Compound & Case & Theory & Remark & Result \\
\hline
freestanding (001)-oriented Hf0.5Zr0.5O2 thin film 6 cation layers thick, cut from the ferroelectric orthorhombic Pca2_1 phase & polar axis c, Hf and Zr in alternate planes, 1×2 cell, with 2 × (OH⁻ added on the positive face and H⁺ added on the negative face), doped with 1 Ta for Hf and 1 N for O per 53 Å² cell, dopants in the outermost cation layer at the polarization's negative face & r2SCAN on r2SCAN+rVV10 geometries & the same calculation in r2SCAN+rVV10 missed its lab check & E_seg relative to the middle of the film (negative means favorable) -1.153 eV per Ta \\
(010)-oriented β-Ga2O3 with a hydroxylated surface (terminal OH: 5.8 × 10¹⁴ cm⁻², bridging OH: 5.8 × 10¹⁴ cm⁻²) & surface O atom (bonded to H and Ga, and to Sn of the adsorbate; donating an H bond to O; 0.4 Å below the adsorbate-free surface's top heavy atom; one of 2 alike) beside the adsorbed product of the step O-H* + O-Sn(NMe2)3* → (O)2Sn(NMe2)2* + HNMe2 (earlier: Sn(NMe2)4 binds at O-H and loses NMe2 as HNMe2), 0.73 nm⁻² coverage & HSE06 ΔSCF on r2SCAN+rVV10 geometries & its lab check passed, but had no case like this; the product may have lower forms & O 1s BE (vs. E_vac of the adsorbate-free surface, one-point calibration to experiment) 536.84 eV; O 1s core-level shift with respect to the substrate line 1.08 eV \\